Within r²SCAN, PbBiNpO6 [P42nm] is found to have a distance to the next valence band of 0.02 eV.

Within r²SCAN+rVV10, Al₂Se₃ [P3m1] is found to have a distance to the next valence band of 0.00 eV.